Task: estimate the transition-state theory on r2SCAN+rVV10 result for tetrakis(dimethylamido)hafnium adsorbed on a full inhibitor layer of (dimethylamino)trimethylsilane (bound by SiMe3(NMe2) → SiC5H14N* + ½ H2; 1.9 per nm²) on clean Ru(0001) (cell footprint 1.57 nm²) (remark: not checked against measurements; with estimated vibrations).
Answer: decadic logarithm of the molecular desorption rate constant in s⁻¹ at 150 °C 12.0

Q: What does transition-state theory on r2SCAN+rVV10 give for dicarbonyl(methylcyclopentadienyl)(nitrosyl)molybdenum adsorbed on a full inhibitor layer of (dimethylamino)trimethylsilane (bound by SiMe3(NMe2) → SiC5H14N* + ½ H2; 2.0 per nm²) on clean W(110) (cell footprint 1.48 nm²) (remark: not checked against measurements; with estimated vibrations)?
A: The decadic logarithm of the molecular desorption rate constant in s⁻¹ at 150 °C is 12.3.